First-principles data

Compound; Theory; Remark; Energy of the substitutional Ti above the most stable state of Ti there [eV]; Energy of the pair of substitutional Ti and a vacancy on Ru sites above the most stable state of Ti there [eV]; Energy of the Ti interstitial or interstitialcy above the most stable state of Ti there [eV]
Ti grain-boundary diffusion in the (11-23)[1-100] symmetric tilt GB of HCP Ru; r2SCAN meta-GGA; this method missed its lab check; 0.00; 1.55; 1.76